Within PET-OMat-S (machine-learned potential), TaNbVN3 [P3m1] (+3% uniaxial strain along [0001]) is found to have an atomic volume of 10.5 Å3/atom.